## gaseous Ti(NHtBu)(OMe)3, name: (tert-butylamido)trimethoxotitanium
G0W0@ωB97X-D3(BJ)//ωB97X-D3(BJ) results
remark: not checked against measurements
electron binding energy of occupied level 7, numbered downward from the highest with degenerate levels taken together: 12.0 eV
electron binding energy of occupied level 8, numbered downward from the highest with degenerate levels taken together: 12.2 eV
electron binding energy of occupied level 9, numbered downward from the highest with degenerate levels taken together: 13.0 eV
electron binding energy of occupied level 10, numbered downward from the highest with degenerate levels taken together: 13.1 eV
electron binding energy of occupied level 11, numbered downward from the highest with degenerate levels taken together: 13.8 eV
electron binding energy of occupied level 12, numbered downward from the highest with degenerate levels taken together: 14.1 eV

## gaseous InMePh, name: methyl(phenyl)indium
G0W0@ωB97X-D3(BJ)//ωB97X-D3(BJ) results
remark: not checked against measurements
electron binding energy of occupied level 7, numbered downward from the highest with degenerate levels taken together: 12.2 eV
electron binding energy of occupied level 8, numbered downward from the highest with degenerate levels taken together: 12.4 eV
electron binding energy of occupied level 9, numbered downward from the highest with degenerate levels taken together: 13.6 eV
electron binding energy of occupied level 10, numbered downward from the highest with degenerate levels taken together: 13.8 eV
electron binding energy of occupied level 11, numbered downward from the highest with degenerate levels taken together: 13.8 eV
electron binding energy of occupied level 12, numbered downward from the highest with degenerate levels taken together: 14.3 eV

## gaseous CH3CHF2, name: 1,1-difluoroethane
G0W0@ωB97X-D3(BJ)//ωB97X-D3(BJ) results
electron binding energy of occupied level 7, numbered downward from the highest with degenerate levels taken together: 17.7 eV
electron binding energy of occupied level 8, numbered downward from the highest with degenerate levels taken together: 18.8 eV
electron binding energy of occupied level 9, numbered downward from the highest with degenerate levels taken together: 19.1 eV

## gaseous LaCl2(OtBu), name: (tert-butoxo)dichlorolanthanum
G0W0@ωB97X-D3(BJ)//ωB97X-D3(BJ) results
remark: not checked against measurements
electron binding energy of occupied level 7, numbered downward from the highest with degenerate levels taken together: 13.1 eV
electron binding energy of occupied level 8, numbered downward from the highest with degenerate levels taken together: 13.4 eV
electron binding energy of occupied level 9, numbered downward from the highest with degenerate levels taken together: 14.2 eV
electron binding energy of occupied level 10, numbered downward from the highest with degenerate levels taken together: 15.6 eV
electron binding energy of occupied level 11, numbered downward from the highest with degenerate levels taken together: 15.8 eV
electron binding energy of occupied level 12, numbered downward from the highest with degenerate levels taken together: 18.2 eV

## gaseous SeMe(OtBu), name: (tert-butoxo)(methyl)selenium
G0W0@ωB97X-D3(BJ)//ωB97X-D3(BJ) results
electron binding energy of occupied level 7, numbered downward from the highest with degenerate levels taken together: 13.3 eV
electron binding energy of occupied level 8, numbered downward from the highest with degenerate levels taken together: 14.1 eV
electron binding energy of occupied level 9, numbered downward from the highest with degenerate levels taken together: 14.8 eV
electron binding energy of occupied level 10, numbered downward from the highest with degenerate levels taken together: 15.5 eV
electron binding energy of occupied level 11, numbered downward from the highest with degenerate levels taken together: 16.0 eV
electron binding energy of occupied level 12, numbered downward from the highest with degenerate levels taken together: 18.0 eV

## gaseous Si(CH2tBu)Cl3, name: trichloro(neopentyl)silane
G0W0@ωB97X-D3(BJ)//ωB97X-D3(BJ) results
electron binding energy of occupied level 7, numbered downward from the highest with degenerate levels taken together: 12.7 eV
electron binding energy of occupied level 8, numbered downward from the highest with degenerate levels taken together: 13.4 eV
electron binding energy of occupied level 9, numbered downward from the highest with degenerate levels taken together: 14.2 eV
electron binding energy of occupied level 10, numbered downward from the highest with degenerate levels taken together: 14.3 eV
electron binding energy of occupied level 11, numbered downward from the highest with degenerate levels taken together: 14.5 eV
electron binding energy of occupied level 12, numbered downward from the highest with degenerate levels taken together: 14.9 eV

## gaseous FeOF, name: fluorooxoiron
G0W0@ωB97X-D3(BJ)//ωB97X-D3(BJ) results
remark: not checked against measurements; a ground state's spin is unsure
electron binding energy of occupied level 7, numbered downward from the highest with degenerate levels taken together: 16.4 eV
electron binding energy of occupied level 8, numbered downward from the highest with degenerate levels taken together: 16.5 eV
electron binding energy of occupied level 9, numbered downward from the highest with degenerate levels taken together: 16.7 eV
electron binding energy of occupied level 10, numbered downward from the highest with degenerate levels taken together: 27.5 eV
electron binding energy of occupied level 11, numbered downward from the highest with degenerate levels taken together: 29.3 eV
electron binding energy of occupied level 12, numbered downward from the highest with degenerate levels taken together: 35.3 eV

## gaseous AsO(OH), name: hydroxooxoarsenic
G0W0@ωB97X-D3(BJ)//ωB97X-D3(BJ) results
electron binding energy of occupied level 7, numbered downward from the highest with degenerate levels taken together: 20.0 eV

## gaseous Mo(CO)3, name: tricarbonylmolybdenum
G0W0@ωB97X-D3(BJ)//ωB97X-D3(BJ) results
remark: not checked against measurements
electron binding energy of occupied level 7, numbered downward from the highest with degenerate levels taken together: 18.2 eV
electron binding energy of occupied level 8, numbered downward from the highest with degenerate levels taken together: 33.5 eV

## gaseous BCl(NH2), name: amidochloroboron
G0W0@ωB97X-D3(BJ)//ωB97X-D3(BJ) results
remark: not checked against measurements
electron binding energy of occupied level 7, numbered downward from the highest with degenerate levels taken together: 15.1 eV
electron binding energy of occupied level 8, numbered downward from the highest with degenerate levels taken together: 18.0 eV
electron binding energy of occupied level 9, numbered downward from the highest with degenerate levels taken together: 18.3 eV
electron binding energy of occupied level 10, numbered downward from the highest with degenerate levels taken together: 25.5 eV
electron binding energy of occupied level 11, numbered downward from the highest with degenerate levels taken together: 28.2 eV

## gaseous RuF(CO), name: carbonylfluororuthenium
G0W0@ωB97X-D3(BJ)//ωB97X-D3(BJ) results
remark: not checked against measurements
electron binding energy of occupied level 7, numbered downward from the highest with degenerate levels taken together: 16.5 eV
electron binding energy of occupied level 8, numbered downward from the highest with degenerate levels taken together: 16.7 eV
electron binding energy of occupied level 9, numbered downward from the highest with degenerate levels taken together: 19.6 eV
electron binding energy of occupied level 10, numbered downward from the highest with degenerate levels taken together: 33.3 eV
electron binding energy of occupied level 11, numbered downward from the highest with degenerate levels taken together: 35.4 eV

## gaseous Ru(cod)(CO)2, name: dicarbonyl(1,5-cyclooctadiene)ruthenium
G0W0@ωB97X-D3(BJ)//ωB97X-D3(BJ) results
remark: not checked against measurements
electron binding energy of occupied level 7, numbered downward from the highest with degenerate levels taken together: 11.4 eV
electron binding energy of occupied level 8, numbered downward from the highest with degenerate levels taken together: 11.8 eV
electron binding energy of occupied level 9, numbered downward from the highest with degenerate levels taken together: 12.3 eV
electron binding energy of occupied level 10, numbered downward from the highest with degenerate levels taken together: 12.9 eV
electron binding energy of occupied level 11, numbered downward from the highest with degenerate levels taken together: 14.0 eV
electron binding energy of occupied level 12, numbered downward from the highest with degenerate levels taken together: 14.5 eV